First-principles data

Q: What does r²SCAN give for a neutral vacant Sc site in Zn2Sc2O5 (R3m) (Wyckoff 3a, (x, y, z) = (0, 0, 0.41), Sc-rich chemical potentials)?
A: The formation energy E_f is 11.97 eV.